DFT results

Task: estimate the RPBE//r2SCAN+rVV10 result for the reaction O-H* + Sn(OMe)4 → O-Sn(OMe)3* + MeOH (first ligand exchange) on α-cristobalite SiO2(101) surface with 4.9 single silanol groups/nm² (1.63 nm² cell) (remark: r2SCAN+rVV10 missed its lab check on barriers).
Answer: activation energy from the adsorbed state 0.28 eV, transition-state energy relative to the separated reactants 0.35 eV, activation barrier for the reverse reaction, starting from the adsorbed products 0.55 eV and largest energy rise from any state to any later state along the reaction coordinate, including product desorption 0.35 eV

Task: estimate the r2SCAN+rVV10 on r2SCAN geometries result for (111) cleavage through a layer of substitutional Y on Rh sites in elemental rhodium (Rh) in Fm-3m (4.0 Y per nm² or 1 per 4 primitive cells of the plane, neutral cell, cut between atomic planes 2.19 Å apart) (remark: the same calculation in r2SCAN missed its lab check; r2SCAN probably overstates the clean faces' magnetism).
Answer: segregation energy per Y atom from the bulk to the relaxed fracture surface (negative for an embrittler) -1.46 eV and relative change in relaxed cleavage energy compared with the pristine crystal -17.6 %

Q: What does r2SCAN+rVV10 give for the etch step *PH2 + *PH → *P + PH3(g) (PH3 forming from PH2 and a neighbouring PH; once the site has reacted with 3 HBr) on (110)-oriented InP with a clean surface (1.47 nm² cell) (remark: not checked against measurements; a higher saddle may lie on the way; the initial surface may have a lower form; the reference surface relaxed to a lower form; the saddle covers only a later part of the step; the saddle covers only part of the step)?
A: The reverse activation barrier relative to the adsorbed products is 0.27 eV.

Q: What does r2SCAN+rVV10 give for perovskite (BaTiO3)_8 containing 1 Ti-site Nb and 1 O-site N (lowest arrangement found, stress-free, space group Cm, pseudocubic axes a ≤ b ≤ c) (remark: not checked against measurements; includes local shifts around the defects)?
A: The mean Ti polar displacement along the a axis is 0.086 Å, the average Ti polar off-centering along b is 0.086 Å and the avg. Ti polar shift ∥ c is 0.152 Å.

Q: What does hybrid DFT (HSE06) give for the (Zr_Al + N_O) complex in alpha-aluminum(III) oxide in R-3c (charge +1, spin 1/2, about C1 symmetry, nucleus: O with 4 Al at 1.85 to 2.02 Å, 2.62 Å from the atom with the most spin)?
A: The smallest-magnitude principal value of the ¹⁷O hyperfine tensor is -7.60 MHz, the ¹⁷O principal hyperfine coupling constant (middle by magnitude) is -7.62 MHz, the ¹⁷O A-tensor eigenvalue of largest magnitude is -30.9 MHz and the core spin-polarisation contribution to A_iso(¹⁷O) is 6.05 MHz.

Task: estimate the DFT (r2SCAN) result for P on C's site at the C core of the Frank partial of vacancy type in SiC in P63mc (4H polytype, Burgers vector 1/4[0001], line along ⟨11-20⟩, fault plane (0001), lowest core structure found, one defect per 12.3 Å of line).
Answer: nearest-neighbor distance of P in bulk, q = +1 2.15 Å and net charge on the phosphorus atom from Löwdin population analysis, for the bulk defect with total charge +1 -0.11 e

Q: What does HSE06-D3(BJ)//r2SCAN+rVV10 give for the reaction Zr(CO)2* + 4 F* → Zr vacancy + ZrF4(CO)2(g) at a top Zr atom (originally bonded to 6 F) on ZrF4 in amorphous form (1.39 nm² cell) (remark: not checked against measurements; one site of one small amorphous model)?
A: The etch product desorption energy is 2.83 eV.

Task: estimate the PBE0-D3(BJ)//ωB97X-D3(BJ) result for the gas-phase ion-pair formation e⁻ + GaH2(NMe2) → GaH2⁻ + NMe2⁺ (rearranged) + e⁻ (remark: not checked against measurements).
Answer: thermochemical threshold at 0 K 8.06 eV

Q: What does DD-PBE0 on HSE06 geometries give for the (V_Ga + S_P) complex in gallium monophosphide (GaP) (charge -1, spin 1/2, about Cs symmetry, nucleus: P with 4 Ga at 2.36 to 2.38 Å, 3.95 Å from the atom with the most spin, mean of 2 alike) (remark: the isotropic part lacks core polarization)?
A: The A_iso(³¹P) is 15.4 MHz and the dipolar ³¹P hyperfine coupling T (A∥ = A_iso + 2T) is 9.70 MHz.

Task: estimate the HSE06 ΔSCF on r2SCAN+rVV10 geometries result for an Al atom (bonded to 2 C, and to N of the surface) of intact adsorbed AlMe3 on clean (10-10)-oriented GaN surface (coverage 1.01 per nm²) (remark: its lab check passed, but had no case like this; partly dissociated, with a bond stretched by over 18%; its calibration, in a metal, may not carry over; at best metastable, as a reacted form is lower).
Answer: Al 2p3/2 binding energy (referenced to the vacuum level of the adsorbate-free surface, calibrated to one measured line) 78.49 eV

Task: estimate the harmonic transition-state theory on RPBE//rev-vdW-DF2 result for the ALD surface step Ru(CH2C(CH)CH2)* → Ru* + CH2C(CH)CH2* on the Al/Ru-terminated RuAl(110) slab (remark: the barrier may be far too high, as the path may not begin at the reactant's lowest pose).
Answer: log10 of the forward rate constant in s⁻¹ at 200 °C 1.1, log10 of the forward rate constant in s⁻¹ at 300 °C 3.2, log10 of the forward rate constant in s⁻¹ at 400 °C 4.6 and log10 of the reverse rate coefficient in s⁻¹ per surface site at 300 °C, for unit coverages of the reacting species 8.6

Q: What does r2SCAN+rVV10 give for the band of the bend of OH bonded to Al (mixed with the torsion of OH2 bonded to Al; Al-O stretch of OH bonded to Al; the lower in wavenumber of 2 such; 5 modes per cell) on AlN(0001), with OH on three in four of the top Al atoms and H2O on the rest (1.0 nm² cell) (remark: the slab has an unscreened polarization field; noisy force constants)?
A: The lowest harmonic frequency in the band is 781 1/cm, the harmonic wave number of the uppermost mode in the band is 844 1/cm, the harmonic vibrational wavenumber for light polarised along the surface normal is 789 1/cm and the harmonic frequency ω as probed by a surface-parallel IR field is 820 1/cm.

Q: What does DFT (r2SCAN) give for tungsten monocarbide (WC) in P-6m2 (WC-type structure, under a constant hydrostatic pressure of 4 GPa, in tension along [0001], other stresses relaxed, stress and strain counted from the hydrostatic state) (remark: past the first instability in r2SCAN)?
A: The shortest W–C bond length at peak stress among bonds present in the unstrained crystal is 2.42 Å and the longest W-C distance at maximum stress among pairs that are neighbours in the undeformed lattice is 2.42 Å.

Q: What does DFT (r2SCAN) give for AlAs in F-43m (under a constant hydrostatic pressure of 8 GPa, in shear on (111) along [11-2], other stresses relaxed, stress and strain counted from the hydrostatic state)?
A: The shear component of the Cauchy stress at an imposed shear strain of 1.4% is 0.47 GPa, the shear component of the Cauchy stress at an imposed shear strain of 3.5% is 1.14 GPa, the shear component of the Cauchy stress at an imposed shear strain of 7% is 2.09 GPa, the shear component of the Cauchy stress at an imposed shear strain of 10.5% is 2.87 GPa, the shear component of the Cauchy stress at an imposed shear strain of 14% is 3.49 GPa and the shear component of the Cauchy stress at an imposed shear strain of 17.5% is 3.96 GPa.

Task: estimate the harmonic transition-state theory on optB88-vdW//rev-vdW-DF2 result for the reaction HCOOH* → CHOH* + O* on Ir(111) precovered with 1.9 (EtCp) per nm² (1.61 nm² cell) (remark: the same calculation in rev-vdW-DF2 missed its lab check on clean surfaces' barriers; any barrier to entering the layer is left out).
Answer: log10(reaction probability per collision from the gas) at 300 °C, site blocking by the layer ignored -6.3

Task: estimate the r2SCAN+rVV10 with PBEsol's Born charges and ε∞ result for perovskite (CaTiO3)_8 containing 1 Ca-site Bi and 1 Ti-site Sc (one quasi-random cell, stress-free, space group P1, pseudocubic axes a ≤ b ≤ c, single domain at 0 K and fixed strain) (remark: this method missed its lab check; the perovskite cell's tilts and polarity may come from its cation order; functionals disagree on how polar it is; the cell is polar, so this may be a frozen ferroelectric's response; r2SCAN+rVV10 overestimates undoped CaTiO3's permittivity).
Answer: smallest principal value of the zero-frequency dielectric tensor 95.9, intermediate principal static dielectric constant 116 and highest principal value of the static permittivity tensor 137